First-principles data

## OH-terminated amorphous Al$_{2}$O$_{3}$ (7.2 OH nm⁻²), reaction GaCl3 → GaCl2* + Cl*, lateral cell area: 1.11 nm²
rev-vdW-DF2//r2SCAN+rVV10 results
remark: r2SCAN+rVV10 missed its lab check on barriers; a higher saddle may lie on the way; includes a surface proton's move; one patch of a glass that a learned potential made; other bonds change too; the slab has a lower form
activation energy E$_{a}$ referenced to the adsorbed state: 0.40 eV

## polar orthorhombic (Pca21) Hf0.5Zr0.5O2 with Ga on 6.25% of the cation sites and compensating vacancies on 1.56% of the O sites, clamped to the polar phase's (111) plane at +2% biaxial strain, in its own lowest orientation, one quasi-random Hf15Zr15Ga2O63 cell
DFT-PBEsol results
remark: not checked against measurements
energy relative to the polar orthorhombic Pca2_1 film: 0.0 meV per formula unit

## gaseous LaCl3, name: lanthanum trichloride
CCSD(T)//ωB97X-D3(BJ) results
vertical IP: 11.32 eV

## CH$_{3}$NC(ads) → CH$_{2}$NC(ads) + H(ads) on RhAl(110) with mixed Al/Rh termination
optB88-vdW//rev-vdW-DF2 results
remark: not checked against measurements
reaction energy for separately adsorbed reactants and products: 0.71 eV

## rutile MgF2 in P42/mnm, Sb on Mg's site, with the pure elements as reservoirs
r2SCAN with HSE06 band edges results
remark: not checked against measurements
defect formation energy with E$_{F}$ halfway between the VBM and CBM: 6.49 eV
most stable charge state with the Fermi level at midgap: 1 e

## (013)-oriented twin boundary within monoclinic HfO$_{2}$
DFT-HSE06 results
remark: not checked against measurements; a lower structure may exist; may depend on the cell's size
γ$_{GB}$: 1.306 J m⁻²

## reaction CH$_{2}$FCHF(g) + e⁻ → CH$_{2}$FCH⁺(g, rearranged) + F⁻(g) + e⁻, parent molecule: 1,2-difluoroethyl radical
B2GP-PLYP-D3(BJ)//ωB97X-D3(BJ) results
remark: not checked against measurements
minimum energy thermochemically required for the reaction at 0 K: 8.72 eV

## amorphous phase of In-Ga-Zn-O with 4:2:3 cation stoichiometry, O atom (bonded to 2 In and 2 Ga; 2.74 Å from the defect) at an O vacancy (charge +2; the missing O was bonded to 1 In, 2 Ga and 1 Zn; nearest metals In at 2.2 Å, Ga at 2.2 Å, Ga at 2.4 Å, Zn at 3.1 Å and Ga at 3.2 Å)
DFT-r2SCAN results
remark: such values missed their lab check; a learned potential made the glass; the structure isn't a minimum in HSE06
¹⁷O QCC (C_Q): -2.07 MHz
asymmetry parameter of the nuclear quadrupole interaction: 0.82